First-principles data

Crystal & Case & Functional & Remark & Absolute height of the 1st of 2 peaks in the oxygen K-edge absorption spectrum [Mb] & O K-edge XAS peak cross-section (peak 2 of 2) [Mb] \\
\hline
amorphous InGaZnO4 (cooled at 3 K/ps) & O atom (of a hydroxyl; neighbours Zn at 2.05 Å (which has 5 O), Zn at 2.08 Å (5 O), In at 2.34 Å (5 O); H at 0.973 Å; 0.97 Å from the defect) at interstitial H (charge +1; as a hydroxyl; nearest metals Zn at 2.5 Å, Zn at 2.6 Å, In at 2.7 Å, Zn at 2.9 Å and Zn at 3.0 Å), 1 eV broadening, energy scale calibrated to ZnO's measured peak & r²SCAN with a full core hole & not checked against measurements; a learned potential made the glass & 1.50 & 0.50 \\